Simulation summary

Q: What does DFT-r2SCAN give for La2Ru3Si5 [P4/mnc]?
A: The mean Bader basin volume (La) is 20.3 Å³, the mean Bader basin volume (Ru) is 18.5 Å³ and the mean Bader basin volume (Si) is 15.4 Å³.